Q: What does r²SCAN give for a (111) slab of BeTe (beryllium telluride) (F-43m) (19.6 Å slab, relaxed in the 1×1 cell, cut between atomic planes 2.45 Å apart, with Be outermost on one side and Te on the other, on the side cut with Be outermost, for the outermost Be atom) (remark: may depend on the slab's thickness)?
A: The out-of-plane displacement Δz from the bulk site (positive outward) is -0.31 Å, the lateral displacement relative to the bulk-terminated position is 0.00 Å, the q_Bader is 1.39 e, the shortest beryllium-tellurium distance is 2.346 Å and the atomic moment μ_at is 0.13 Bohr magnetons.

Task: estimate the PBEsol result for a kink on the close-packed B-type step (triangular microfacet) on the (111) surface of Pt (platinum) (Fm-3m) (unreconstructed, from the vicinal (13 15 7) surface with kinks 9.7 Å apart and terraces 8.0 Å wide, for the Pt atom with 6 neighbours within 3.32 Å).
Answer: z − z_bulk (z along the outward normal of the vicinal surface) -0.22 Å, average relative bond-length change Δd/d_bulk -3.9 % and centroid of the occupied d-projected DOS with respect to E_F -2.56 eV

Q: What does r²SCAN give for a (100) slab of InP (indium phosphide) (F-43m) (20.7 Å slab, relaxed in the 1×1 cell, cut between atomic planes 1.48 Å apart, with P outermost on one side and In on the other, on the side cut with In outermost, for the outermost In atom) (remark: the clean faces are a reconstruction, which may need heat to form; may depend on the slab's thickness)?
A: The out-of-plane displacement Δz from the bulk site (positive outward) is -0.10 Å, the lateral displacement relative to the bulk-terminated position is 0.97 Å, the q_Bader is 0.52 e, the shortest indium-phosphorus distance is 2.657 Å and the atomic moment μ_at is 0.09 Bohr magnetons.

Task: estimate the r²SCAN result for CuPd(100) (Pm-3m) (17.9 Å slab, relaxed in the 1×1 cell, cut between atomic planes 1.49 Å apart, with Cu outermost on one side and Pd on the other, on the side cut with Pd outermost, for the outermost Pd atom).
Answer: out-of-plane displacement Δz from the bulk site (positive outward) -0.05 Å, lateral displacement relative to the bulk-terminated position 0.00 Å, q_Bader -0.17 e and shortest palladium-copper distance 2.562 Å

Task: estimate the r²SCAN result for the (11-21) surface of Si3N4 (P63/m) (β-Si3N4-type structure, 13.8 Å slab, relaxed in the 1×1 cell, a corrugated cut whose sides interlock by 0.52 Å, with Si outermost on both sides, for the N atom 0.60 Å below the outermost atom) (remark: a lower structure may be missing; may depend on the slab's thickness).
Answer: out-of-plane displacement Δz from the bulk site (positive outward) -0.07 Å, lateral displacement relative to the bulk-terminated position 0.82 Å, q_Bader -2.26 e and shortest nitrogen-silicon distance 1.683 Å

Q: What does r²SCAN give for a (11-20) slab of SiC (silicon carbide) (P63mc) (4H polytype, 15.4 Å slab, relaxed in the 1×1 cell, cut between atomic planes 1.54 Å apart, with Si and C outermost on both sides, for the C atom 0.10 Å below the outermost atom)?
A: The out-of-plane displacement Δz from the bulk site (positive outward) is -0.07 Å, the lateral displacement relative to the bulk-terminated position is 0.08 Å, the q_Bader is -2.62 e and the shortest carbon-silicon distance is 1.748 Å.

Q: What does r²SCAN give for a (100) slab of SrO (strontium oxide) (Fm-3m) (15.5 Å slab, relaxed in the 1×1 cell, cut between atomic planes 2.58 Å apart, with Sr and O outermost on both sides, for the O atom 0.06 Å below the outermost atom)?
A: The out-of-plane displacement Δz from the bulk site (positive outward) is -0.09 Å, the lateral displacement relative to the bulk-terminated position is 0.00 Å, the q_Bader is -1.54 e and the shortest oxygen-strontium distance is 2.487 Å.

Q: What does r²SCAN give for a (110) slab of CoSi (cobalt monosilicide) (P213) (B20 structure, 15.5 Å slab, relaxed in the 1×1 cell, cut between atomic planes 0.39 Å apart, with Si outermost on both sides, for the outermost Si atom) (remark: r2SCAN probably overstates the clean faces' magnetism)?
A: The out-of-plane displacement Δz from the bulk site (positive outward) is -0.03 Å, the lateral displacement relative to the bulk-terminated position is 0.17 Å, the q_Bader is 0.28 e, the shortest silicon-cobalt distance is 2.299 Å and the atomic moment μ_at is 0.02 Bohr magnetons.

Task: estimate the PBEsol result for a kink in the [-111]-oriented step on the (211) surface of W (tungsten) (Im-3m) (unreconstructed, from the vicinal (15 7 10) surface with kinks 8.2 Å apart and terraces 11.7 Å wide, for the W atom with 13 neighbours within 3.28 Å).
Answer: z − z_bulk (z along the outward normal of the vicinal surface) 0.08 Å, average relative bond-length change Δd/d_bulk -0.5 % and centroid of the occupied d-projected DOS with respect to E_F -2.76 eV

Task: estimate the r²SCAN result for the (110) surface of TiAl (P4/mmm) (L10 structure, 16.9 Å slab, relaxed in the 1×1 cell, cut between atomic planes 1.41 Å apart, with Al outermost on one side and Ti on the other, on the side cut with Ti outermost, for the Al atom 1.28 Å below the outermost atom) (remark: r2SCAN probably overstates the clean faces' magnetism).
Answer: out-of-plane displacement Δz from the bulk site (positive outward) 0.00 Å, lateral displacement relative to the bulk-terminated position 0.00 Å, q_Bader -0.85 e, shortest aluminum-titanium distance 2.783 Å and atomic moment μ_at 0.03 Bohr magnetons

Q: What does r²SCAN give for the (10-11) surface of Ti (P63/mmc) (15.6 Å slab, relaxed in the 1×1 cell, cut between atomic planes 1.86 Å apart, for the outermost Ti atom) (remark: in r2SCAN the structure is unstable, or nearly so, even before it's strained; r2SCAN probably overstates the clean faces' magnetism)?
A: The out-of-plane displacement Δz from the bulk site (positive outward) is -0.10 Å, the lateral displacement relative to the bulk-terminated position is 0.12 Å, the nearest-neighbour Ti-Ti distance is 2.789 Å and the atomic moment μ_at is 0.94 Bohr magnetons.

Q: What does PBEsol give for the ledge along [1-10] on the (110)-oriented surface of MoSi2 (molybdenum disilicide) (C11b structure, unreconstructed, one layer high, from the vicinal (3 3 -2) surface with terraces 11.7 Å wide, second lowest-energy edge termination in PBEsol at midway chemical potentials, whose least coordinated atom is Si with 5 neighbours, stoichiometric, mean over the Mo atoms with 8 neighbours within 3.13 Å)?
A: The z − z_bulk (z along the outward normal of the vicinal surface) is -0.10 Å, the average relative bond-length change Δd/d_bulk is -1.1 % and the centroid of the occupied d-projected DOS with respect to E_F is -2.37 eV.

Q: What does r²SCAN give for a (100) slab of TaP (tantalum phosphide) (I41md) (NbAs-type structure, 16.6 Å slab, relaxed in the 1×1 cell, a cut that shares one atomic plane's atoms between the two sides, with Ta and P outermost on both sides, on one of the slab's two faces, for the outermost P atom) (remark: r2SCAN probably overstates the clean faces' magnetism; the clean faces are a reconstruction, which may need heat to form)?
A: The outward relaxation from the bulk position (lower of 2 distinct values) is -0.19 Å, the outward shift from the ideal bulk position, largest of its 2 distinct values is -0.09 Å, the Δr_∥ from the bulk site, lowest of 2 distinct values is 1.76 Å, the Δr_∥ from the bulk site, the larger of its 2 distinct values is 1.83 Å, the Bader atomic charge (minimum of 2 unique values) is -1.10 e and the net Bader charge, the higher of its 2 different values is -0.97 e.

Q: What does r²SCAN give for IrAl3(10-10) (P63/mmc) (Na3As-type structure, 18.5 Å slab, relaxed in the 1×1 cell, a cut that shares one atomic plane's atoms between the two sides, with Al outermost on both sides, for the Ir atom 2.47 Å below the outermost atom)?
A: The out-of-plane displacement Δz from the bulk site (positive outward) is -0.07 Å, the lateral displacement relative to the bulk-terminated position is 0.00 Å, the q_Bader is -5.01 e and the shortest iridium-aluminum distance is 2.441 Å.

Task: estimate the PBEsol result for a kink in the [1-11]-oriented step on the (110) surface of Ta (tantalum) (Im-3m) (unreconstructed, from the vicinal (15 10 -3) surface with kinks 10.4 Å apart and terraces 9.1 Å wide, mean over the Ta atoms with 10 neighbours within 3.41 Å).
Answer: z − z_bulk (z along the outward normal of the vicinal surface) -0.08 Å, average relative bond-length change Δd/d_bulk -1.3 % and centroid of the occupied d-projected DOS with respect to E_F -1.59 eV

Q: What does r²SCAN give for the (001) surface of Cu3Sn (Pmmn) (D0a structure, axes b < c < a, 19.1 Å slab, relaxed in the 1×1 cell, cut between atomic planes 1.51 Å apart, with Sn outermost on both sides, for the Cu atom 0.97 Å below the outermost atom)?
A: The out-of-plane displacement Δz from the bulk site (positive outward) is 0.03 Å, the lateral displacement relative to the bulk-terminated position is 0.01 Å, the q_Bader is -0.10 e and the nearest-neighbour Cu-Cu distance is 2.563 Å.